Benchmark for TiO2 (P42/mnm)

Band gap: calculated: dielectric-dependent hybrid r²SCAN 3.43 eV; HSE 3.37 eV; r²SCAN+rVV10 2.20 eV | expt.: 3.1 eV (rutile, bulk); 3.0 eV (rutile)